{"formula": "monoclinic HfO2", "sg": "No. 14", "case": "La_Hf-Nb_Hf complex, charge 0, atom: Nb with 7 O at 1.87 to 2.24 Å, part of the defect", "xc": "r2SCAN ΔSCF", "remark": "such values missed their lab check, which had only other elements", "Nb 3d XPS chemical shift vs. Nb on the Hf site (q = +1) [eV]": -0.34, "Nb 3d BE shift due to initial-state effects, relative to the Nb-on-Hf defect at q = +1 [eV]": -0.37, "final-state component of the Nb 3d CLS (vs. Nb_Hf with q = +1) [eV]": 0.03}